According to r2SCAN meta-GGA, rhombohedral mercury oxide [No. 160] (on the lattice of CdO) has a mean nearest-neighbour (NN) spacing of 2.179 Å and a mean distance between the mercury site and the 4 closest atoms of 2.198 Å.

According to r2SCAN meta-GGA, ZnV2Ga4 [I4/mmm] (on the lattice of MgV2Ga4) has a mean nearest-neighbour (NN) spacing of 2.593 Å and a mean distance between the zinc site and the 4 closest atoms of 2.596 Å.

According to r2SCAN meta-GGA, MnFe2Si [Fm-3m] (+3.6% shear strain between [110] and [001]) has a mean nearest-neighbour (NN) spacing of 2.358 Å, a d_min(Mn–first shell) of 2.368 Å and a longest Mn bond length in the first coordination shell of 2.436 Å.

At the r2SCAN meta-GGA level, monoclinic LiAuAs2 [No. 12] (on the lattice of LiAuP2) shows a mean nearest-neighbour (NN) spacing of 2.426 Å and a mean distance between the arsenic site and the 6 closest atoms of 2.529 Å.

At the r2SCAN meta-GGA level, trigonal RuRh2Ag [No. 156] (on the lattice of RuCo2Ag) shows a mean nearest-neighbour (NN) spacing of 2.585 Å and a mean distance between the rhodium site and the 12 closest atoms of 2.638 Å.

According to r2SCAN meta-GGA, AgHfZn4 [P6/mmm] (on the lattice of MgHfZn4) has a mean nearest-neighbour (NN) spacing of 2.632 Å and a mean distance between the silver site and the 14 closest atoms of 2.965 Å.

According to HSE06 hybrid DFT, tetragonal Rb2BeO2 [No. 139] (on the lattice of K2BeO2) has a mean nearest-neighbour (NN) spacing of 1.942 Å and a mean distance between the rubidium site and the 5 closest atoms of 2.796 Å.

At the DFT (PBEsol) level, orthorhombic CuSn5 [No. 65] (on the lattice of AgSn5) shows a mean nearest-neighbour (NN) spacing of 3.031 Å and a mean distance between the copper site and the 12 closest atoms of 3.202 Å.

At the r2SCAN meta-GGA level, orthorhombic BaAgO2 [No. 65] (on the lattice of SrAgO2) shows a mean nearest-neighbour (NN) spacing of 2.175 Å and a mean distance between the barium site and the 6 closest atoms of 2.536 Å.

At the r2SCAN meta-GGA level, trigonal SrBeSbH [No. 156] (on the lattice of CaBeSbH) shows a mean nearest-neighbour (NN) spacing of 1.940 Å and a mean distance between the strontium site and the 3 closest atoms of 2.424 Å.

At the r2SCAN meta-GGA level, tetragonal Sr2ZnGa3Al4 [No. 115] (on the lattice of La2ZnGa3Al4) shows a mean nearest-neighbour (NN) spacing of 2.709 Å and a mean distance between the strontium site and the 16 closest atoms of 3.388 Å.

According to r2SCAN meta-GGA, tetragonal AgCu [No. 129] (on the lattice of RhCu) has a mean nearest-neighbour (NN) spacing of 2.496 Å and a mean distance between the silver site and the 12 closest atoms of 2.699 Å.

At the r2SCAN meta-GGA level, Ti3PtN [Pm-3m] (on the lattice of Cr3PtN) shows a mean nearest-neighbour (NN) spacing of 2.061 Å and a mean distance between the titanium site and the 2 closest atoms of 1.904 Å.

At the HSE06 hybrid DFT level, rhombohedral AgAsSe2 [No. 160] (on the lattice of NaAsSe2) shows a mean nearest-neighbour (NN) spacing of 2.783 Å and a mean distance between the silver site and the 6 closest atoms of 3.000 Å.

At the r2SCAN meta-GGA level, tetragonal Ti2CuPd5 [No. 139] (-3.6% biaxial strain in the (001) plane, other dimensions held) shows a mean nearest-neighbour (NN) spacing of 2.670 Å, a d_min(Pd–first shell) of 2.670 Å and a longest Pd bond length in the first coordination shell of 2.674 Å.

According to r2SCAN meta-GGA, orthorhombic hafnium dioxide [No. 31] (+2.25% shear strain between [100] and [010]) has a mean nearest-neighbour (NN) spacing of 2.069 Å, a d_min(O–first shell) of 2.059 Å and a longest O bond length in the first coordination shell of 2.318 Å.

At the r2SCAN meta-GGA level, trigonal CdZn5S4Se2 [No. 156] (+2.25% shear strain between [0001] and [11-20]) shows a mean nearest-neighbour (NN) spacing of 2.362 Å, a d_min(S–first shell) of 2.325 Å and a longest S bond length in the first coordination shell of 2.494 Å.

At the DFT (PBEsol) level, WC-type niobium mononitride [No. 187] (-3% biaxial strain in the (10-10) plane, other dimensions held) shows a mean nearest-neighbour (NN) spacing of 2.164 Å, a d_min(Nb–first shell) of 2.164 Å and a longest Nb bond length in the first coordination shell of 2.179 Å.

At the r2SCAN meta-GGA level, PbGe2SSeTe [I4mm] (on the lattice of Sn2PbSSeTe) shows a mean nearest-neighbour (NN) spacing of 2.654 Å and a mean distance between the germanium site and the 6 closest atoms of 3.091 Å.

At the r²SCAN+D3(BJ) level, trigonal TaPt2S3Se3 [No. 156] (-2.4% uniaxial strain along [1-100], other dimensions held) shows a mean nearest-neighbour (NN) spacing of 2.445 Å, a d_min(Pt–first shell) of 2.381 Å and a longest Pt bond length in the first coordination shell of 2.470 Å.

At the HSE06 hybrid DFT level, rhombohedral barium carbonate [No. 155] (on the lattice of SrCO3) shows a mean nearest-neighbour (NN) spacing of 1.527 Å and a mean distance between the barium site and the 6 closest atoms of 2.537 Å.

According to HSE06 hybrid DFT, SiGe9 [I-4m2] (+1.6% uniaxial strain along [110], other dimensions held) has a mean nearest-neighbour (NN) spacing of 2.459 Å, a d_min(Ge–first shell) of 2.435 Å and a longest Ge bond length in the first coordination shell of 2.472 Å.

At the r2SCAN meta-GGA level, B11 TiAg (+1.2% shear strain between [100] and [001]) shows a mean nearest-neighbour (NN) spacing of 2.841 Å, a d_min(Ag–first shell) of 2.900 Å and a longest Ag bond length in the first coordination shell of 2.943 Å.

According to r2SCAN meta-GGA, zinc-blende mercuric telluride (-4.5% biaxial strain in the (001) plane, other dimensions held) has a mean nearest-neighbour (NN) spacing of 2.762 Å, a d_min(Te–first shell) of 2.762 Å and a longest Te bond length in the first coordination shell of 2.762 Å.

At the r2SCAN meta-GGA level, InAl4As4Sb [R3m] (on the lattice of InAl4P4Sb) shows a mean nearest-neighbour (NN) spacing of 2.421 Å and a mean distance between the arsenic site and the 4 closest atoms of 2.444 Å.

According to HSE06 hybrid DFT, orthorhombic BaCa2O3 [No. 71] (on the lattice of BaSr2O3) has a mean nearest-neighbour (NN) spacing of 2.498 Å and a mean distance between the calcium site and the 6 closest atoms of 2.593 Å.

According to DFT (PBEsol), trigonal MgPb2Se3 [No. 164] (+2.4% biaxial strain in the (0001) plane, other dimensions held) has a mean nearest-neighbour (NN) spacing of 2.955 Å, a d_min(Mg–first shell) of 2.850 Å and a longest Mg bond length in the first coordination shell of 2.850 Å.

According to r2SCAN meta-GGA, trigonal Rb2YScS4 [No. 164] (on the lattice of Cs2YScS4) has a mean nearest-neighbour (NN) spacing of 2.902 Å and a mean distance between the rubidium site and the 6 closest atoms of 3.426 Å.

At the HSE06+D3 level, rhombohedral yttrium oxybromide [No. 166] (on the lattice of YOCl) shows a mean nearest-neighbour (NN) spacing of 2.460 Å and a mean distance between the bromine site and the 3 closest atoms of 2.886 Å.

At the r2SCAN meta-GGA level, hexagonal TaTi2C [No. 194] (on the lattice of TaMo2C) shows a mean nearest-neighbour (NN) spacing of 2.317 Å and a mean distance between the titanium site and the 3 closest atoms of 2.106 Å.

According to r2SCAN meta-GGA, tetragonal CoPt2Sn [No. 123] (on the lattice of RhPt2Sn) has a mean nearest-neighbour (NN) spacing of 2.793 Å and a mean distance between the cobalt site and the 12 closest atoms of 2.820 Å.

At the r2SCAN meta-GGA level, BaMgOS [P63mc] (on the lattice of BaCdOS) shows a mean nearest-neighbour (NN) spacing of 2.247 Å and an average distance from the Mg site to its first coordination shell of 1.910 Å.